First-principles data

compound	method	isotropic modulus of rigidity [GPa]	Young's modulus (isotropic average) [GPa]	Poisson's ratio (polycrystalline average)	c11 [GPa]	c12 [GPa]	c13 [GPa]
NaCl-type ytterbium monoselenide	revPBE+D3	45.1	107	0.188	168	2.2	2.2